Formula	System	Theory	Remark	Result
amorphous In-Zn oxide (In:Zn = 2:1)	In atom (bonded to 5 O; 2.80 Å from the defect) at two interstitial H from a split H2 (charge 0; as one H on metal and a hydroxyl; the metals nearest to either H are Zn at 1.7 Å, In at 2.1 Å, In at 2.6 Å, In at 2.8 Å and In at 2.9 Å)	LAK on r2SCAN geometries	such values missed their lab check, which had only other elements; a learned potential made the glass	¹¹⁵In quadrupolar coupling constant C_Q 161 MHz
non-crystalline In-Ga oxide of metal composition In:Ga = 1:2	In atom (bonded to 4 O; to 5 O without the defect; 2.86 Å from the defect) at an O vacancy holding two H (charge 0; as two H on metals; the missing O was bonded to 2 In and 1 Ga; nearest metals Ga at 1.9 Å, Ga at 2.7 Å, In at 2.9 Å, Ga at 3.2 Å and In at 3.3 Å)	LAK on r2SCAN geometries	such values missed their lab check, which had only other elements; a learned potential made the glass	¹¹⁵In quadrupolar coupling constant C_Q -178 MHz
amorphous In-Zn oxide (In:Zn = 5:1)	In atom (bonded to 6 O; 3.99 Å from the defect) at an O vacancy holding one H (charge -1; as H on metal; the missing O was bonded to 3 In; nearest metals In at 1.9 Å, In at 2.0 Å, In at 3.4 Å, In at 3.5 Å and Zn at 3.5 Å)	LAK on r2SCAN geometries	such values missed their lab check, which had only other elements; a learned potential made the glass; it may ionize in a larger cell; metals trap two of the electrons, and in HSE06 such forms are almost never as stable as charge +1	¹¹⁵In quadrupolar coupling constant C_Q 190 MHz
amorphous 5:1:6 indium-gallium-zinc oxide	In atom (bonded to 5 O at 2.05 to 2.17 Å), pristine structure from quench run 5	r2SCAN with semicore states	such values missed their lab check, which had only other elements; a learned potential made the glass	¹¹⁵In quadrupolar coupling constant C_Q 239 MHz
amorphous 1:3:2 indium-gallium-zinc oxide	In atom (with a share of the trapped electrons; neighbours O at 2.12, 2.14, 2.21 and 2.33 Å; nearest metal In at 2.91 Å; 1.77 Å from the defect) at an O vacancy (charge 0; the missing O was bonded to 2 In and 1 Ga; nearest metals In at 1.3 Å, In at 1.8 Å, Ga at 2.9 Å, Zn at 3.3 Å and Zn at 3.5 Å)	HSE06 on r2SCAN geometries	such values missed their lab check, which had only other elements; a learned potential made the glass	¹¹⁵In quadrupolar coupling constant C_Q -204 MHz; electric field gradient asymmetry parameter 0.75
non-crystalline In-Zn oxide of metal composition In:Zn = 1:1	In atom (bonded to 5 O; 3.03 Å from the defect) at an O vacancy holding two H (charge +2; as one H on metal and a hydroxyl; the missing O was bonded to 3 In; nearest metals In at 1.9 Å, In at 2.3 Å, In at 2.7 Å, Zn at 3.3 Å and Zn at 3.4 Å)	DFT-r2SCAN	such values missed their lab check, which had only other elements; a learned potential made the glass; includes a lasting rearrangement of the glass	¹¹⁵In quadrupolar coupling constant C_Q -349 MHz; electric field gradient asymmetry parameter 0.75
amorphous In-Ga oxide (In:Ga = 2:1)	In atom (bonded to 6 O at 2.08 to 2.39 Å), defect-free, quenched sample 3	LAK on r2SCAN geometries	such values missed their lab check, which had only other elements; a learned potential made the glass	¹¹⁵In quadrupolar coupling constant C_Q -137 MHz
amorphous In-Ga oxide (In:Ga = 3:1)	In atom (bonded to 6 O; 3.56 Å from the defect) at interstitial H (charge -1; as a hydroxyl; nearest metals In at 2.4 Å, In at 2.6 Å, In at 2.8 Å, In at 2.8 Å and In at 3.5 Å)	HSE06 on r2SCAN geometries	such values missed their lab check, which had only other elements; a learned potential made the glass; it may ionize in a larger cell; metals trap two of the electrons, and in HSE06 such forms are almost never as stable as charge +1; includes a lasting rearrangement of the glass	¹¹⁵In quadrupolar coupling constant C_Q 178 MHz